Computed values

β-phase Si₃N₄ (0001) surface functionalized with NH₂ at 6.0 groups/nm² and NH at 6.0 groups/nm², etch step (*N)2(*NH)HfF + H2O(g) → (*N)2HfF(OH)···*NH2 (H2O adding across the Hf-N back bond (to *NH); Hf in place of the reacting Si atom; the site also has a dative bond to *NH), 1.50 nm² supercell / r²SCAN+rVV10 / Hf-O distance at the transition state (a bond that the reaction forms): 2.23 Å / N-H distance at the transition state (a bond that the reaction forms): 1.44 Å / scissile O–H bond length in the transition structure: 1.10 Å / lower limit for the imaginary reaction-coordinate frequency of the activated complex: 439 cm⁻¹
GaN(0001) with a full mixed monolayer on the first-layer Ga atoms (75% OH, 25% H₂O), band of the O-H stretch of hydrogen-bonded OH2 bonded to Ga (the highest in wavenumber of 5 such; one mode per cell), 1.0 nm² supercell / r²SCAN+rVV10 (remark: the slab has an unscreened polarization field) / average bond length for the stretching mode: 0.992 Å / axial component of the bond's Cartesian interatomic force constant: 37.4 eV/Å² / H-bond length d(H···O): 1.86 Å
(101) surface of α-cristobalite SiO₂ with 4.9 Q³ silanols/nm², band of the C-C stretch of CH bonded to two C and Hf (mixed with the bend of CH bonded to two C and Hf; C-C stretch of CH3 bonded to C; the 3rd highest in wavenumber of 3 such; 2 modes per cell) at the reacting site after the step O-H* + Hf(MeCp)2Me(OMe) → O-Hf(MeCp)2(OMe)* + CH4, 1.6 nm² supercell / rev-vdW-DF2 (remark: such values missed their lab check in r2SCAN+rVV10; the product may have lower forms) / intensity-weighted band centre (harmonic): 1237 cm⁻¹
substitutional Ru at the Co site 3.0 Å below the Co/Si-terminated CoSi(100) surface / r²SCAN+rVV10 on rescaled rev-vdW-DF2 geometries (remark: the same calculation in rev-vdW-DF2 missed its lab check on pure metals; the slab may have a lower magnetic state; the clean slab may be magnetic) / ΔE for host + Ru(s) → host with Ru replacing one Co + Co(s, ferromagnetic): 0.06 eV
electron-impact cracking of SnCl₃Br gas to SnCl₂Br⁺ + Cl + 2e⁻ / r²SCAN-D4//ωB97X-D3(BJ) (remark: not checked against measurements) / thermochemical reaction threshold ΔE(0 K): 12.06 eV
Al(acetylacetonate)Cl₂/IrAl(110) (Al/Ir-terminated), acac: acetylacetonate / rev-vdW-DF2 (remark: some starts fell apart, so it may be short-lived) / r_max(C–O), adsorbate-internal bonds: 1.49 Å / r_max(Al–Cl), adsorbate-internal bonds: 2.16 Å
2H-MoS₂ in P6₃/mmc, Znᵢ / r²SCAN+rVV10 / Bader charge on Zn for defect charge state q = +2: 1.08 e / Bader charge on Zn for defect charge state q = +1: 0.94 e / Bader charge on Zn for defect charge state q = 0: 0.82 e
Mo in Im3̄m, vacancy-mediated Cu diffusion on the Mo sublattice, path: the lowest for long-range travel / RPBE / E_mig: 1.27 eV
insertion TaBr₅(g) + SiF₂(g) → Ta(SiBrF₂)Br₄(g) / ωB97X-D3(BJ) / ΔS_rxn at 298 K and 1 bar: -170.5 J/(mol K) / zero-point energy correction to the reaction enthalpy: 7.6 kJ mol⁻¹
organosilicate glass (SiCOH) with one methyl group to each Si (modelled as Si22C22O33H66), reaction Si-O + H2O → Si-OH + H-O of one molecule with one Si-O bond, at one 1.62 Å bond picked for a low transition state, with the attacked Si bonded to 3 O and 1 C, and the leaving O to 2 Si at an angle of 152° to the bond, at the transition state / r²SCAN+rVV10 (remark: the glass is a bond-switching model) / Bader charge on Si at the site of attack: 3.14 e / Bader charge on the leaving O atom: -1.57 e / Bader charge of the oxygen from the molecule: -1.43 e / transferred-H Bader charge: 0.66 e
c-CCCHCHCHCH/Ru(101̄5) / rev-vdW-DF2 (remark: this method missed its lab check) / reaction energy of formation from gaseous CH₄ and gaseous H₂: 4.91 eV
a-HfO₂ (6.7 OH/nm²), C atom (in C6H18HfN3; bonded to 3 H and N; one of 6 alike) of the adsorbed product of the step O-H* + Hf(NMe2)4 → O-Hf(NMe2)3* + HNMe2, coverage 0.84 × 10¹⁴ cm⁻² / HSE06 ΔSCF on r²SCAN+rVV10 geometries (remark: its lab check passed, but had no case like this; one small patch, and a learned potential made the glass; the product may have lower forms) / C 1s core-electron binding energy (CEBE) from the adsorbate-free substrate's vacuum level on a scale anchored to one measured line: 290.23 eV
diamond cubic Si in Fd3̄m, Scᵢ, μ_tot(q = +2) = 1 μB, μ_tot(q = +1) = 2 μB / HISS (remark: the spin is unsure; such barriers missed their lab check, and real ones can be far lower) / Marcus activation energy for electron capture by the defect in charge state +2: 1.23 eV / activation barrier for capture of a hole at charge +1, Marcus model: 1.92 eV
the gas-phase dissociative electron attachment e⁻ + Hthd → (CH3)3CCCHC(O)C(CH3)3⁻ + OH, parent molecule: 2,2,6,6-tetramethyl-3,5-heptanedione (enol) / ωB97M-V//ωB97X-D3(BJ) (remark: not checked against measurements) / thermochemical reaction threshold ΔE(0 K): 3.64 eV
V₂P in Pnma, r2SCAN-relaxed structure, b < a < c / LAK + Boltzmann transport with a constant mean free path (remark: not checked against measurements) / relative resistivity change in a transverse magnetic field (orbital effect, averaged over three axes, B times mean free path of 100 T nm): 2.4 % / relative resistivity change in a transverse magnetic field (orbital effect, averaged over three axes, B times mean free path of 1000 T nm): 50 % / relative resistivity change from orbital motion in a longitudinal magnetic field, averaged over three axes at Bℓ = 100 T nm: 1.3 % / relative resistivity change from orbital motion in a longitudinal magnetic field, averaged over three axes at Bℓ = 1000 T nm: 24 %
isolated Pd atom on TiN(111) precovered with 1 ML of NH at the next-layer N positions, before reaction with the surface / RPBE (remark: the same calculation in r2SCAN+rVV10 missed its lab check; an idealized termination) / E_bind vs. free atom (> 0 if bound): 0.53 eV
amorphous InGaZnO4 with 6.9 OH per nm², reaction O-H* + HfCl4 → O-HfCl3* + HCl, 1.16 nm² cell, gas at 10 Pa / transition-state theory on r²SCAN+rVV10 (remark: not checked against measurements; one patch of a glass that a learned potential made; the slab has a lower form) / Arrhenius desorption energy E_des of the gaseous product, T = 250 °C: 0.42 eV / log₁₀ of the Arrhenius prefactor for desorption of the gaseous reaction product, in s⁻¹, at 250 °C: 15.2 / common logarithm of k_des in s⁻¹ for the volatile product at 250 °C: 11.1
the gas-phase dissociative ionization e⁻ + MoCl5 → MoCl4⁺ + Cl + 2 e⁻ / r²SCAN-D4//ωB97X-D3(BJ) (remark: not checked against measurements) / thermochemical reaction threshold ΔE(0 K): 10.69 eV
wurtzite AlN alloyed with Zn and Hf at 8.33% and 8.33% of the cation sites, respectively, zero stress, one Al₄₀Zn₄Hf₄N₄₈ special quasirandom structure (SQS) / r²SCAN+rVV10 / mass per unit volume: 4.353 g cm⁻³ / effective polar-mode frequency perpendicular to the c-axis: 636 cm⁻¹ / effective polar phonon frequency parallel to c: 534 cm⁻¹
gas-phase reaction Zn(SiH3)Cl → ZnCl + SiH3 / ωB97M-V//PBE0-D3(BJ) in PySCF / bond dissociation enthalpy (BDE) at 298 K: 298.7 kJ mol⁻¹
ordered Ga₀.₁₂₅Al₀.₈₇₅N in Cm, Be_Al, chemically ordered alloy, 4b site, 4 N neighbors, mean bond length 1.89 Å / HSE06 / nearest-neighbour distance d_NN of Be (neighbour: N), charge 0: 1.70 Å / off-centre displacement of the Be atom at charge 0: 0.42 Å / nearest-neighbour distance d_NN of Be (neighbour: N), charge -1: 1.81 Å / off-centre displacement of the Be atom at charge -1: 0.02 Å
freestanding ZrO₂ membrane with (101) faces and 6 cation layers, derived from the polar oIII polymorph (Pca2_1), P ∥ c, OH⁻(ads) on the P+ face and H⁺(ads) on the P− face, 1 of each per 37 Å² cell / one-shot HSE06 on r²SCAN+rVV10 orbitals and geometries (remark: not checked against measurements; sensitive to the arrangement of H; the k-mesh can miss a band edge) / ionization potential (IP) on the positive-polarization side: 6.91 eV / ionization energy of the negative polar surface: 6.92 eV / electron affinity E_vac − E_C on the side with positive bound polarization charge: 1.62 eV / electron affinity (negative polarization face): 1.63 eV / calculated electronic band gap (counting any surface states): 5.3 eV
amorphous In-Ga-Zn oxide (In:Ga:Zn = 5:1:3), O atom (bonded to 1 In, 1 Ga and 2 Zn; 2.97 Å from the defect) at an O vacancy (charge +2; the missing O was bonded to 1 Ga and 2 Zn; nearest metals Zn at 2.4 Å, Ga at 2.5 Å, Zn at 2.7 Å, Zn at 3.0 Å and Zn at 3.4 Å) / r2SCAN (remark: such values missed their lab check; a learned potential made the glass; includes a lasting rearrangement of the glass) / nuclear quadrupole coupling constant C_Q of ¹⁷O: -1.93 MHz / EFG tensor asymmetry: 0.53
gas-phase silylation reaction SiH₃N(CH₃)₂ + SiHCl₃ → CH₃N(CH₃)SiH₂SiCl₃ + H₂ / PBE0-D3(BJ)//ωB97X-D3(BJ) (remark: not checked against measurements) / reaction enthalpy ΔH_r (298 K): -6.9 kJ mol⁻¹
Si₂I₆ in solid form, 4 formula units per primitive unit cell of the Pnma molecular crystal / rev-vdW-DF2 (remark: this method missed its lab check on differences between like compounds) / zero-point energy contribution to the sublimation enthalpy: -1.1 kJ mol⁻¹
Si0.5Ge0.5(100)-(2×1), with one H on each dimer atom, then modified (H replaced by F: 0.8 per nm²), recoil ejection of F from the surface, 1.22 nm² slab at 0 K, F launched along the outward normal from 0.06 Å below the top atom, 1 bond to substrate Si / r²SCAN molecular dynamics (remark: not checked against measurements) / estimated residual outward kinetic energy of F after escape, for a recoil energy of 6.773 eV: 0.17 eV / estimated residual outward kinetic energy of F after escape, for a recoil energy of 8.454 eV: 2.12 eV
dissociation of adsorbed HCHO into adsorbed CH₂ and O on F-precovered Ir(111) (13.6 F atoms per nm²), 1.03 nm² surface supercell / optB88-vdW//rev-vdW-DF2 (remark: not checked against measurements) / ΔE_rxn (species adsorbed separately): 1.42 eV
clean strained Si(001)-(2×1), ε_∥ = −1.5%, reaction P (second layer) + Si (top layer) → P (top layer) + Si (second layer) (direct exchange between the top two layers; the two bonded atoms swap places directly, with no adatom or vacancy to help), surface cell area 2.29 nm² / r²SCAN+rVV10 (remark: not checked against measurements; a higher saddle may lie on the way; its electronic state is in doubt) / activation barrier: 1.31 eV / activation energy for the back reaction: 2.05 eV / max(E_j − E_i) over all states i and later states j of the reaction path: 1.31 eV
Mo(CO)₃ adsorbed on the (110) facet of Mo₃Si with Si as the terminating layer / r²SCAN+rVV10//rev-vdW-DF2 (remark: the same calculation in rev-vdW-DF2 missed its lab check) / reaction energy to form it from solid molybdenum and gaseous CH₄, H₂O and H₂: 4.68 eV
Lu-doped wurtzite AlN with Lu on 33.3% of cation sites, (0001)-oriented film at -2% biaxial strain, single Al₃₂Lu₁₆N₄₈ special quasirandom structure / r2SCAN (remark: the same calculation in r2SCAN+rVV10 missed its lab check) / high-frequency relative permittivity ε_∞ perpendicular to c: 5.00 / ε_zz^∞ (z ∥ c): 5.14
reaction Al(EtCp)(CH3)* → Al(EtCp)* + CH3* on Al-terminated RuAl(100) / optB88-vdW//rev-vdW-DF2 (remark: this method puts whole depositions too far uphill) / ΔE_rxn (species adsorbed separately): 0.44 eV
gas-phase ion-pair formation e⁻ + SiMe(NMe2)3 → Si(NMe2)3⁺ + CH3⁻ + e⁻ / PBE0-D3(BJ)//ωB97X-D3(BJ) (remark: not checked against measurements) / thermochemical reaction threshold ΔE(0 K): 8.83 eV